DFT results

crystal  system  method  remark  one-third of the trace of the ¹⁷O hyperfine tensor [MHz]  ¹⁷O hyperfine tensor eigenvalue closest to zero [MHz]  ¹⁷O hyperfine tensor eigenvalue of second-largest magnitude [MHz]  ¹⁷O hyperfine coupling A_zz (largest-magnitude principal value) [MHz]
a-InGaZnO (In:Ga:Zn = 1:4:1)  O atom (neighbours Ga at 1.84 Å (which has 4 O), Ga at 1.85 Å (3 O), Zn at 1.97 Å (4 O); 3.22 Å from the defect) at an O vacancy holding one H (charge 0; as H on metal; the missing O was bonded to 2 Ga and 1 Zn; nearest metals Ga at 1.8 Å, Ga at 1.9 Å, Zn at 2.1 Å, Zn at 3.5 Å and In at 3.7 Å)  LAK on r²SCAN geometries  not checked against measurements; a learned potential made the glass; it may ionize in a larger cell; this form is never the stable one in HSE06  -67.9  -55.7  -55.9  -91.9
InGaZnO4 (amorphous)  O atom (neighbours Ga at 1.81 Å (which has 3 O), Zn at 1.95 Å (4 O), In at 2.08 Å (6 O); 3.07 Å from the defect) at an O vacancy holding one H (charge 0; as H on metal; the missing O was bonded to 2 Ga and 1 Zn; nearest metals Ga at 1.7 Å, Ga at 1.8 Å, Zn at 2.0 Å, Zn at 3.8 Å and In at 3.8 Å)  LAK on r²SCAN geometries  not checked against measurements; a learned potential made the glass; it may ionize in a larger cell; this form is never the stable one in HSE06  -31.3  -22.7  -23.3  -48.1